Simulation summary

Q: What does r2SCAN+rVV10 give for Mo_Si near the a-SiO2/monolayer MoS2 interface (3.1 Å from interface 2 in a-SiO2, coordinated by 4 O) (remark: one site in one model; shallow levels aren't counted; includes a wider rearrangement of the stack)?
A: The thermodynamically stable charge state for a Fermi energy at the VBM of single-layer MoS2 is 1 e and the equilibrium charge state (EF at the 1L-MoS2 CBM) is 0.00 e.